Calculated properties

With GGA-PBE, we obtain for PtNi3Al4 in P4/mmm (+0.8% biaxial strain in the (001) plane) a total density of states (TDOS) at EF of 0.418 states/eV per atom and a half-trace of the in-plane stress tensor (compression negative) of 0.613 GPa.
When Si (Fd-3m) is measured, the hole mass is 0.49 m_e (300 K). Calculations on 4H-elemental silicon in P63/mmc, hexagonal with GGA-PBE yield a harmonic mean of the directional hole effective masses of 0.282 m_0.
Calculations on tetragonal Sr4Bi2O in I4/mmm, tetragonal with DFT-LDA yield a GH of 30.20 GPa, a Young's modulus (Voigt–Reuss–Hill average) of 74.97 GPa, a C11 of 100.8 GPa, a C12 of 25.31 GPa and a C13 of 24.40 GPa.
Calculations on rhombohedral Ru4CSi3 in R3, rhombohedral with MACE-MPA-0 (machine-learned potential) yield a compression modulus of 158 GPa.
Calculations on orthorhombic HfNb7C2N6 in Pmm2, orthorhombic with PET-OMat-S (machine-learned potential) yield a formation energy from the elements of -0.94 eV/atom.
Calculations on In3Ga2Al3N8 in Pm with r²SCAN yield an atomic volume of 12.5 Å3/atom.
With GGA-PBEsol, we obtain for tetragonal Cu2AlGaS4 in I-4, tetragonal an atomic volume of 18.2 Å3/atom.
Calculations on cubic MgLi2 in Fd-3m, cubic (+2% biaxial strain parallel to (001)) with GGA-PBEsol (remark: doubtful) yield a lowest optical phonon frequency at Γ (imaginary shown as negative) of -38.61 cm⁻¹.
Calculations on tetragonal Pb2Sn2O5Te in I422, tetragonal (under 2 GPa) with r2SCAN+rVV10 yield a mean density of states in a window of roughly ±0.2 eV centred on EF of 0.148 states/eV per atom.
With SCAN, we obtain for cubic Cr4CN3 in Pm-3m, cubic (remark: not the ground state) a mean density of states in a window of roughly ±0.2 eV centred on EF of 0.401 states/eV per atom, a spin polarization around the Fermi energy of 77.82 % and a largest on-site spin moment of 2.779 μB.
With GGA-PBE, we obtain for rhombohedral LuIn2AlO6 in R3, rhombohedral an effective mass of electrons of 0.28 m_0.
With GGA-PBEsol, we obtain for trigonal Ga2B2N3P in P3m1, trigonal a theoretical bandgap energy of 0.79 eV.
Calculations on rhombohedral HfSiC2 in R3m, rhombohedral with TPSS yield an atomic volume of 13.2 Å3/atom.
Calculations on trigonal PtHgIn in P3m1, trigonal (-3.6% biaxial strain parallel to (0001)) with r²SCAN yield a length of lattice vector a of 4.406 Å, a c lattice constant of 11.71 Å, a density of 12.92 g/cm³, a ⟨dNN⟩ of 2.746 Å, a shortest Hg nearest-neighbour distance of 2.746 Å and a distance from mercury to the furthest atom in its first coordination sphere of 3.358 Å.
Calculations on orthorhombic Ba3Ti2SnO9 in Cmmm, orthorhombic (+3.38% shear, axes [010] and [100]) with r²SCAN yield a strain energy per atom of 4.744 meV atom⁻¹ and a shear stress of 3.382 GPa.
Calculations on Mo3W5N8 in C2/m with r²SCAN (remark: doubtful: the cells may differ in a second way, such as a distortion that only some of them made, so their differences needn't come from the stated change) yield a mean density of states in a window of roughly ±0.4 eV centred on EF of 0.414 states/eV per atom.